Crystal & Space group & Case & Theory & Remark & Result & measured \\
\hline
TmCr$_{2}$B$_{2}$ & Cmcm & - & DFT (PBE) & - & formation energy per atom -0.12 eV atom⁻¹ & - \\
V$_{6}$Ir$_{7}$Ga$_{8}$Al$_{8}$ & I4mm & - & DFT (PBE) & - & theoretical band gap on the k-point mesh, which may exceed the true gap (0 if below 0.1 eV) 0.00 eV & - \\
Sb$_{4}$Ga$_{3}$BN$_{8}$ & Pm & - & PET-OMat-S (machine-learned potential) & - & formation energy per atom 0.03 eV atom⁻¹ & - \\
NiPb$_{2}$ & Pnnm & cell parameters taken from NiSb$_{2}$ & AM05 & - & near-Fermi-level density of states (DOS, window half-width ≈ 0.2 eV) 0.541 states/eV per atom & - \\
KGeAsCl$_{2}$ & P$\bar{6}$m2 & - & DFT (r2SCAN) & - & near-Fermi-level density of states (DOS, window half-width ≈ 0.2 eV) 1.149 states/eV per atom & - \\
titanium orthosilicate (TiSiO$_{4}$) & Cmmm & - & SCAN & without LO-TO splitting & highest Γ-point phonon frequency 878 cm^-1 & - \\
beta-MoSi2 & P6222 & - & optB88-vdW & - & lowest ω$_{opt}$(Γ) (< 0 if imaginary) 193.1 cm^-1 & - \\
hexagonal boron nitride & - & under biaxial strain of -3% in the (0001) plane & mBJ & - & theoretical energy band gap 5.60 eV & unstrained BN (h-BN, P63/mmc): band gap = 5.9 eV (approximate) \\
ZrTi4N5 & Immm & at 3 GPa & AM05 & - & volume 9.8 Å^3/atom & - \\
copper (Cu) & I4/mmm & - & DFT (PBE) & - & near-Fermi-level density of states (DOS, window half-width ≈ 0.2 eV) 0.315 states/eV per atom; energy relative to the P63/mmc phase 34.89 meV/atom & - \\
WMo$_{3}$S$_{8}$ & Imm2 & (010) biaxial strain, ε$_{∥}$ = +1%, ε$_{⊥}$ = 0 & GFN1-xTB (tight binding) & doubtful: it relaxed to a cell whose proportions differ from the given one's by over 8% & orientationally averaged effective hole mass (harmonic average) 0.920 mₑ; strain energy 2.207 meV/atom; mean in-plane normal stress in the tension-positive convention 1.972 GPa & - \\
Cd$_{2}$HgS$_{2}$Se & P3m1 & at 2 GPa & SevenNet-0+D3(BJ) (machine-learned potential) & - & volume 25.8 Å^3/atom & - \\
LaAg$_{2}$ & Imma & under biaxial strain of +1% in the (010) plane & MACE-MPA-0 (machine-learned potential) & - & volume 25.1 Å^3/atom & - \\
RhPtPb$_{4}$ & Cmme & ε_[100] = +1%, uniaxial & DFT (PBE) & - & first-shell Pt bond distance (max.) 3.049 Å; avg. transverse strain ε$_{T}$ -0.343 % & - \\
strontium stannate (SrSnO$_{3}$) & P4/mbm & under biaxial strain of -0.75% in the (001) plane & rigid-ion Morse (force field) & - & strain energy 1.254 meV/atom; mean in-plane normal stress in the tension-positive convention -2.091 GPa & - \\
CdZn$_{2}$S$_{3}$ & I$\bar{4}$m2 & under biaxial strain of +2% in the (001) plane & PBE0@PBE & - & theoretical minimum vertical band gap 3.233 eV & - \\